{"compound": "Pb3PSb", "space_group": "P2", "system": "ordered, space group P2", "method": "WC", "remark": "doubtful: it includes the strain energy of another functional's geometry", "energy of formation [eV per atom]": 0.2}
{"compound": "MoCoSi2", "space_group": "P4/mmm", "method": "PBE", "energy of formation [eV per atom]": -0.2}
{"compound": "Cd3AsSb", "space_group": "Pm-3m", "method": "PBEsol", "energy of formation [eV per atom]": 0.4}
{"compound": "Co3Cu", "space_group": "P-3m1", "method": "PBEsol", "energy of formation [eV per atom]": 0.0}
{"compound": "CuIn3", "space_group": "P63/mmc", "method": "PBEsol", "energy of formation [eV per atom]": 0.2}
{"compound": "Rb2Fe2O3", "space_group": "Pnma", "method": "PBE+U", "energy of formation [eV per atom]": -1.5}
{"compound": "GeSn2SSe2", "space_group": "P3m1", "method": "PET-OMAD-S (machine-learned potential)", "energy of formation [eV per atom]": -0.4}
{"compound": "L11 CoPt", "experiment": "CoPt (P4/mmm): formation enthalpy = -26.8 kJ/mol (ordered)", "method": "MACE-MPA-0 (machine-learned potential)", "energy of formation [eV per atom]": 0.0}